GGA-PBE gives a sheet of WMoO6 (+1% uniaxial strain along a shortest lattice vector) a transverse strain in the plane of -0.252 %. GGA-PBE gives a 2D slab of AgInI₂ (uniaxial strain of +0.8% parallel to the shortest primitive vector) a transverse strain in the plane of -0.088 %. GGA-PBEsol predicts that a 2D slab of Zr₂Sn₂SSe₇ (+1.2% in-plane uniaxial strain perpendicular to the shortest lattice vector) has a transverse strain in the plane of -0.423 %. GGA-PBE predicts that a 2D slab of TiSnSSe₃ (uniaxial strain of -2% parallel to the shortest primitive vector) has a transverse strain in the plane of 0.940 %. GGA-PBE predicts that a 2D slab of V₂O₅ (uniaxial strain of +2.4% parallel to the shortest primitive vector) has a transverse strain in the plane of -1.792 %. GGA-PBEsol predicts that a sheet of GeSe (+1.6% uniaxial strain along a shortest lattice vector) has a transverse strain in the plane of -1.072 %. GGA-PBE gives a 2D slab of BiSb₅Te₉ (-2% in-plane uniaxial strain perpendicular to the shortest lattice vector) a transverse strain in the plane of 0.525 %. GGA-PBE gives a 2D slab of ordered Sn₀.₅Ge₀.₅S₂ (+1% in-plane uniaxial strain perpendicular to the shortest lattice vector) a transverse strain in the plane of -0.252 %. GGA-PBEsol predicts that a 2D slab of W₃S₄Se₂ (uniaxial strain of +1.5% parallel to the shortest primitive vector) has a transverse strain in the plane of -0.301 %. GGA-PBEsol predicts that a 2D slab of MoTe₄Br (-1% in-plane uniaxial strain perpendicular to the shortest lattice vector) has a transverse strain in the plane of 0.024 %. GGA-PBEsol gives a sheet of TaWS4 (+2.25% uniaxial strain in its plane, at right angles to a shortest lattice vector) a transverse strain in the plane of -0.521 %. GGA-PBE predicts that a 2D slab of In₄Te₂SeS (uniaxial strain of -0.75% parallel to the shortest primitive vector) has a transverse strain in the plane of 0.186 %. GGA-PBE predicts that a sheet of W2Se3Te (+2.25% uniaxial strain in its plane, at right angles to a shortest lattice vector) has a transverse strain in the plane of -0.380 %. GGA-PBE predicts that a sheet of As2Se3 (+2.4% uniaxial strain in its plane, at right angles to a shortest lattice vector) has a transverse strain in the plane of -0.311 %. GGA-PBEsol gives a sheet of W2MoS3Se3 (+2.4% uniaxial strain in its plane, at right angles to a shortest lattice vector) a transverse strain in the plane of -0.427 %. GGA-PBEsol gives a 2D slab of Pt₃TeSSe₄ (uniaxial strain of +1.6% parallel to the shortest primitive vector) a transverse strain in the plane of -0.432 %. GGA-PBEsol predicts that a sheet of InSe (+2% uniaxial strain along a shortest lattice vector) has a transverse strain in the plane of -0.157 %. GGA-PBE gives a 2D slab of NbW₂S₅Se (uniaxial strain of +3% parallel to the shortest primitive vector) a transverse strain in the plane of -0.793 %. GGA-PBEsol predicts that a sheet of TaSnS4 (+0.75% uniaxial strain in its plane, at right angles to a shortest lattice vector) has a transverse strain in the plane of -0.147 %. GGA-PBEsol gives a 2D slab of Sn₂Pt₂S₄Te₃Se (uniaxial strain of +3% parallel to the shortest primitive vector) a transverse strain in the plane of -0.710 %. GGA-PBE gives a 2D slab of LuNbSe₄ (+0.75% in-plane uniaxial strain perpendicular to the shortest lattice vector) a transverse strain in the plane of -0.126 %. GGA-PBE gives a 2D slab of MoTe₂ (+2% in-plane uniaxial strain perpendicular to the shortest lattice vector) a transverse strain in the plane of -1.342 %. GGA-PBEsol predicts that a 2D slab of ZrTiS₂Se₂ (+2% in-plane uniaxial strain perpendicular to the shortest lattice vector) has a transverse strain in the plane of -0.377 %. GGA-PBE gives a 2D slab of CoC₂N₂S₂ (+3% in-plane uniaxial strain perpendicular to the shortest lattice vector) a transverse strain in the plane of -0.648 %.